First-principles data

PBE+D3(BJ) run on In2NCl [Pmn21] finished: calculated smallest direct gap = 1.184 eV
r2SCAN+D3(BJ) run on Ga6Te2SSe3, sheet (remark: doubtful) finished: ionization potential = 5.8 eV